First-principles data

Crystal & Symmetry & Case & Method & Result & experimental value \\
\hline
tantalum cobalt silicide Ta$_{2}$CoSi$_{2}$ & C2/m & - & r2SCAN & density 11.37 g/cm³; energy above competing phases 37 meV/atom; cohesive energy 6.59 eV/atom; states at Fermi level 0.28 per eV per atom & - \\
orthorhombic MgGeN2 & Pna21 & - & derived from AMSET without the carriers' screening of phonons (r2SCAN's bands fitted to HSE06's, with spin-orbit coupling), and from the phonons' Boltzmann equation (r2SCAN+rVV10) & peak figure of merit with holes at 900 K for the lattice scaled from 300 K 0.017 & - \\
Y2TeS2 & Immm & - & HSE06 & net moment 0.00 μB/atom & - \\
intermetallic NiRh$_{2}$Ga$_{3}$ & P4/mmm & - & r2SCAN & phonon-limited resistivity at 300 K along the best direction 20.31 μΩ cm; ratio of the highest to the lowest resistivity by direction 1.35; phonon-limited resistivity at 77 K by Ziman's formula in r2SCAN 4.29 μΩ cm; rise of the phonon-limited resistivity with temperature at 300 K in r2SCAN 0.349 % per K; Drude lifetime of the electrons at 300 K in r2SCAN 8.9 fs; plasma energy in r2SCAN 4.97 eV & - \\
chalcopyrite MgSiP2 & I-42d & - & HSE06 & complexity factor of the holes in HSE06 0.9; hole mass in HSE06, in the lightest direction 0.34 mₑ; hole mass in HSE06, in the heaviest direction 0.61 mₑ; least vertical distance from the holes' band to the next, near its edge, in HSE06 0.25 eV; assured complexity factor of the holes in HSE06 0.9; assured density-of-states mass of the holes in HSE06 0.46 mₑ & - \\
SrSi6N8 & Imm2 & temperature: 300, grain: 1 & Boltzmann equation in the hybrid HSE06 & mean lattice thermal conductivity at 300 K by the Boltzmann equation in HSE06 13.83 W/(m K); mean width of the phonons, as a share of their frequency, at 300 K by the Boltzmann equation in HSE06 0.89 %; share of the lattice thermal conductivity that is tunnelling between modes at 300 K by the Boltzmann equation in HSE06 2.63 %; mean lattice thermal conductivity in grains of 1 nm at 300 K by the Boltzmann equation in HSE06 1.67 W/(m K) & - \\
MnNi2In4 & P4/mmm & (001) surface & r2SCAN & work function 4.27 eV & - \\
indium aluminum phosphide InAl$_{2}$P$_{3}$ & Cmc2$_{1}$ & temperature: 300 & Boltzmann equation in r2SCAN & mean lattice thermal conductivity in r2SCAN at 300 K 26.83 W/(m K); lattice thermal conductivity in its worst direction at 300 K by the Boltzmann equation in r2SCAN 25.87 W/(m K); ratio of the best direction's lattice thermal conductivity to the worst's at 300 K by the Boltzmann equation in r2SCAN 1.08; mean width of the phonons, as a share of their frequency, at 300 K by the Boltzmann equation in r2SCAN 0.50 %; share of the lattice thermal conductivity that is tunnelling between modes at 300 K by the Boltzmann equation in r2SCAN 0.00 % & - \\
calcium gallium phosphide CaGaP & Pnma & (001) facet & r2SCAN & work function 3.98 eV & - \\
lead zirconium oxide PbZr$_{2}$O$_{6}$ & P$\bar{3}$1m & - & r2SCAN & bulk modulus 166 GPa & - \\
iron boride FeB$_{2}$ & Pnma & (110) facet, no spin & PBEsol & surface energy 3.24 J/m2 & - \\
Nb$_{2}$AlC MAX phase & P6$_{3}$/mmc & - & phonons alone in r2SCAN, at 300 K & mean free path of electrons at 300 K in r2SCAN 8.8 nm & - \\
Mg$_{5}$OS$_{4}$ & I$\bar{4}$m2 & - & r2SCAN & lattice thermal conductivity along a at 300 K by the Boltzmann equation in r2SCAN 11.40 W/(m K); lattice thermal conductivity along b at 300 K by the Boltzmann equation in r2SCAN 11.40 W/(m K); lattice thermal conductivity along c at 300 K by the Boltzmann equation in r2SCAN 5.30 W/(m K); free path beyond which half of the heat is carried at 300 K by the Boltzmann equation in r2SCAN 24.1 nm; mean lattice thermal conductivity with one isotope of each element at 300 K by the Boltzmann equation in r2SCAN 9.60 W/(m K); share of the heat-carrying phonons' scattering that is by four-phonon collisions at 300 K by the Boltzmann equation in r2SCAN 16.2 % & - \\
Sn$_{4}$SiSe$_{6}$ & Cc & - & DD-r2SCANH with spin-orbit coupling & computed band gap 1.62 eV & - \\
Ba4BiS2 & Cmcm & (001) surface & r2SCAN & work function 2.53 eV & - \\
intermetallic Zr$_{3}$TaFe$_{8}$ & R3m & - & r2SCAN+DMFT at 600 K with a fixed double counting & daylight transmittance of a metal's 10 nm film by DMFT 14 %; paramagnet's gap in DMFT's optics 0.0 eV; weight of the conductivity under 0.5 eV by DMFT, as a share of the bands' 93 %; absorption coefficient at 5000 nm by DMFT 28.6 per μm; reflectance at 5000 nm by DMFT 84 %; solar absorptance of a flat surface by DMFT 32.9 % & - \\
yttrium titanium oxide YTi$_{2}$O$_{5}$ & Pmn2$_{1}$ & - & r2SCAN+U & net moment 0.00 μB/atom & - \\
MgCrTi(PO$_{4}$)$_{3}$ & R3c & - & r2SCAN+U & bulk modulus 142 GPa & - \\
calcium indium tantalum oxide Ca$_{2}$InTaO$_{6}$ & R3 & - & HSE06 & lattice thermal conductivity along a at 300 K by the Boltzmann equation in HSE06 6.66 W/(m K); lattice thermal conductivity along b at 300 K by the Boltzmann equation in HSE06 6.66 W/(m K); lattice thermal conductivity along c at 300 K by the Boltzmann equation in HSE06 5.46 W/(m K); free path beyond which half of the heat is carried at 300 K by the Boltzmann equation in HSE06 43.2 nm; mean lattice thermal conductivity with one isotope of each element at 300 K by the Boltzmann equation in HSE06 6.27 W/(m K); share of the heat-carrying phonons' scattering that is by four-phonon collisions at 300 K by the Boltzmann equation in HSE06 4.0 % & - \\
scandium aluminum nitride ScAl$_{3}$N$_{4}$ & Cm & - & r2SCAN, averaged at 300 K, over all directions & mean hole mass 3.99 mₑ & - \\
Pb$_{2}$B$_{2}$O$_{5}$ & P1 & - & Boltzmann equation in the hybrid HSE06 & share of the lattice thermal conductivity that is tunnelling between modes at 300 K by the Boltzmann equation in HSE06 23.01 %; ratio of the best direction's lattice thermal conductivity to the worst's at 300 K by the Boltzmann equation in HSE06 1.54; lattice thermal conductivity in HSE06 at 300 K in the worst direction 0.94 W/(m K); mean width of the phonons, as a share of their frequency, at 300 K by the Boltzmann equation in HSE06 2.98 %; mean lattice thermal conductivity at 300 K by the Boltzmann equation in HSE06 1.18 W/(m K) & - \\
SnSiO3 & P2/c & - & r2SCAN+rVV10 & net moment 0.00 μB/atom & - \\
rock-salt InN & - & - & Boltzmann equation in r2SCAN & share of the lattice thermal conductivity that is tunnelling between modes at 300 K by the Boltzmann equation in r2SCAN 1.94 %; ratio of the best direction's lattice thermal conductivity to the worst's at 300 K by the Boltzmann equation in r2SCAN 1.00; lattice thermal conductivity in its worst direction at 300 K by the Boltzmann equation in r2SCAN 14.48 W/(m K); mean width of the phonons, as a share of their frequency, at 300 K by the Boltzmann equation in r2SCAN 4.61 %; mean lattice thermal conductivity at 300 K by the Boltzmann equation in r2SCAN 14.48 W/(m K) & InN (P63mc): thermal conductivity = 1.2 W/(cm K) \\
ilmenite-type NaBiO$_{3}$ & - & - & derived from AMSET without the carriers' screening of phonons (r2SCAN's bands fitted to HSE06's, with spin-orbit coupling), and from the phonons' Boltzmann equation (r2SCAN) & peak figure of merit with holes at 600 K for the lattice scaled from 300 K 0.0306 & - \\